First-principles data

Calculations on breakdown of Rh(CO)3 already adsorbed on rhodium (111) into Rh(CO)2* and CO* with RPBE//rev-vdW-DF2 (remark: this method puts whole depositions too far uphill) yield a reaction energy for separately adsorbed reactants and products of -0.17 eV.

Calculations on SiF3I* → SiF3* + I* on Ni/Si-terminated NiSi(111) with r²SCAN+rVV10//rev-vdW-DF2 (remark: not checked against measurements) yield a reaction energy for separately adsorbed reactants and products of -1.68 eV.

Calculations on the reaction H2* → 2 H* on N/Ti-terminated TiN(100) with r²SCAN+rVV10//rev-vdW-DF2 (remark: not checked against measurements) yield a reaction energy for separately adsorbed reactants and products of 0.36 eV.

Calculations on NH* → H* + N* on Al-terminated θ-CuAl2(001) with optB88-vdW//rev-vdW-DF2 (remark: not checked against measurements) yield a reaction energy for separately adsorbed reactants and products of 0.46 eV.

Calculations on the reaction SiH3F* → SiH2F* + H* on Si-terminated tetragonal WSi2(112) with r²SCAN+rVV10//rev-vdW-DF2 (remark: not checked against measurements) yield a reaction energy for separately adsorbed reactants and products of -1.29 eV.

With r²SCAN+rVV10//rev-vdW-DF2, we obtain for the surface reaction OH(ads) → H(ads) + O(ads) on Co(0001) (remark: not checked against measurements) a reaction energy for separately adsorbed reactants and products of -0.12 eV.

Calculations on the reaction of adsorbed NbF with adsorbed H to give adsorbed Nb and adsorbed HF on the Si-terminated (10-12) surface of NbSi2 with r²SCAN+rVV10//rev-vdW-DF2 (remark: this method puts whole depositions too far uphill; the surface itself rearranges) yield a reaction energy for separately adsorbed reactants and products of 2.31 eV.

Calculations on dissociation of adsorbed H2 into 2 H adatoms on the Al-terminated RuAl(100) surface with rev-vdW-DF2 (remark: not checked against measurements) yield a reaction energy for separately adsorbed reactants and products of -0.34 eV.

With rev-vdW-DF2, we obtain for MoO2Cl(ads) → MoOCl(ads) + O(ads) on Si-terminated tetragonal MoSi2(112) (remark: this method puts whole depositions too far uphill; the surface itself rearranges) a reaction energy for separately adsorbed reactants and products of -0.12 eV.

Calculations on the reaction Ti(CH3)Cl3* + Al* → Ti(CH3)Cl2* + AlCl* on Al-terminated γ-TiAl(110) with r²SCAN+rVV10//rev-vdW-DF2 (remark: this method puts whole depositions too far uphill; the energy of spin polarization is rev-vdW-DF2's; the slab's lower magnetic state isn't used) yield a reaction energy for separately adsorbed reactants and products of -0.43 eV.

Calculations on the dissociation of Ir(hfac)(CO)2* into Ir(CO)2* and hfac* on Ir(111) (hfac: hexafluoroacetylacetonate) with rev-vdW-DF2 (remark: this method puts whole depositions too far uphill) yield a reaction energy for separately adsorbed reactants and products of 0.14 eV.

Calculations on the dissociation step BOC(CF3)(CHC(CF3)(O))(a) → hfac(a) + B(a) at the (111) face of Cu (hfac: hexafluoroacetylacetonate) with rev-vdW-DF2 (remark: not checked against measurements) yield a reaction energy for separately adsorbed reactants and products of 1.70 eV.